First-principles data

GGA-PBEsol gives As_O in alpha-Al2O3 (neutral, 1 unpaired electron) an on-site force constant of As (softest direction) of 8.7 eV/Å², an on-site force constant of As (intermediate direction) of 27.4 eV/Å² and an on-site force constant of As (stiffest direction) of 39.1 eV/Å².